First-principles data

formula, space group, system, functional, volume [Å³ per atom]
PtSr2Zn, #160, -, OFR2, 32.2
Nb5Ta2, #166, -, r²SCAN, 18.0
Pd2Pt, #164, +2% biaxial strain in the (0001) plane, PBEsol, 15.0
MoNb2W3, #123, -, HSE06, 16.3